First-principles data

Calculations on La2LuZr4S10 [Cm, monoclinic] with r2SCAN yield a rigidity modulus of 46 GPa and a Young's modulus of 117 GPa.

With r2SCAN, we obtain for LiZr4O4N2 [P2/m] a rigidity modulus of 60 GPa and a Young's modulus of 152 GPa.

With r2SCAN+rVV10, we obtain for BiMg3Al5Te9 [Pm] a rigidity modulus of 17 GPa and a Young's modulus of 42 GPa.

With r2SCAN+rVV10, we obtain for YGaTe [P-3m1] a rigidity modulus of 19 GPa and a Young's modulus of 47 GPa.

Calculations on Ba3Sr(O2)4 [Cmmm] with r2SCAN+rVV10 yield a rigidity modulus of 43 GPa and a Young's modulus of 111 GPa.

With r2SCAN, we obtain for Nb2Fe3Al [P63/mmc, hexagonal] a rigidity modulus of 90 GPa and a Young's modulus of 228 GPa.

Calculations on Sc3ZrAs4 [Pm-3m, cubic] with r2SCAN yield a rigidity modulus of 68 GPa and a Young's modulus of 167 GPa.

Calculations on Na3Ge3TaSi2O14 [P321, trigonal] with r2SCAN yield a rigidity modulus of 39 GPa and a Young's modulus of 98 GPa.

Calculations on Cu6PtO8 [Pmmm, orthorhombic] with r2SCAN yield a rigidity modulus of 25 GPa and a Young's modulus of 71 GPa.

With r2SCAN, we obtain for BeScAlO4 [Pnma, orthorhombic] a rigidity modulus of 116 GPa and a Young's modulus of 295 GPa.

Calculations on ZrGa2 [I41/amd, tetragonal] with r2SCAN yield a rigidity modulus of 70 GPa and a Young's modulus of 172 GPa.

Calculations on Ba2TiO4 [I4/mmm] with r2SCAN+rVV10 yield a rigidity modulus of 59 GPa and a Young's modulus of 152 GPa.

Experimentally, NbN (phase not stated) has a shear modulus of 156 GPa (isotropic average). Experimentally, NbN (ε, hexagonal, P63/mmc) has a Young's modulus of 480 GPa. Calculations on δ′-NbN [P63/mmc] with r2SCAN yield a rigidity modulus of 212 GPa and a Young's modulus of 525 GPa.

Calculations on C14 Laves phase ScTc2 with r2SCAN yield a rigidity modulus of 33 GPa and a Young's modulus of 93 GPa.

Calculations on Nb4CoGa [Cmmm] with r2SCAN yield a rigidity modulus of 81 GPa and a Young's modulus of 211 GPa.

With r2SCAN, we obtain for LaCuSi [I41md] a rigidity modulus of 40 GPa and a Young's modulus of 105 GPa.

With r2SCAN, we obtain for Ti3O [Cmmm, orthorhombic] a rigidity modulus of 102 GPa and a Young's modulus of 251 GPa.

Calculations on Cu3ScO6 [Cmmm] with r2SCAN+U+rVV10 yield a rigidity modulus of 79 GPa and a Young's modulus of 209 GPa.

Calculations on Mn8AlSi7N16 [I-4, tetragonal] with r2SCAN yield a rigidity modulus of 98 GPa and a Young's modulus of 251 GPa.

With r2SCAN, we obtain for AgPN2 [I-42d, tetragonal] a rigidity modulus of 89 GPa and a Young's modulus of 231 GPa.

With r2SCAN, we obtain for Li2Hf3N4 [R-3m, rhombohedral] a rigidity modulus of 143 GPa and a Young's modulus of 342 GPa.

With r2SCAN+rVV10, we obtain for KCu2PSe4 [P3121, trigonal] a rigidity modulus of 27 GPa and a Young's modulus of 67 GPa.

With r2SCAN+rVV10, we obtain for Rb2GdScO4 [P-31m, trigonal] a rigidity modulus of 54 GPa and a Young's modulus of 137 GPa.

Calculations on Pd4Al3Ge [Im-3m, cubic] with r2SCAN yield a rigidity modulus of 45 GPa and a Young's modulus of 124 GPa.

With r2SCAN, we obtain for HgBe3Te4 [I-42m, tetragonal] a rigidity modulus of 31 GPa and a Young's modulus of 79 GPa.

Calculations on CsCuHfSe3 [Pnma, orthorhombic] with r2SCAN+rVV10 yield a rigidity modulus of 22 GPa and a Young's modulus of 56 GPa.

Calculations on HgCd2ZnO4 [P1] with r2SCAN yield a rigidity modulus of 20 GPa and a Young's modulus of 56 GPa.

Calculations on CsSc3Th2Se6 [P-3m1, trigonal] with r2SCAN yield a rigidity modulus of 35 GPa and a Young's modulus of 91 GPa.

Calculations on W9FeAl [Cmmm, orthorhombic] with r2SCAN yield a rigidity modulus of 120 GPa and a Young's modulus of 314 GPa.

With r2SCAN, we obtain for GeIr2O6 [Cmmm] a rigidity modulus of 113 GPa and a Young's modulus of 298 GPa.

Calculations on La5Si4 [P6/mmm, hexagonal] with r2SCAN yield a rigidity modulus of 37 GPa and a Young's modulus of 94 GPa.

With PBEsol, we obtain for Ag2AuSn [Pmmn] a rigidity modulus of 24 GPa and a Young's modulus of 67 GPa.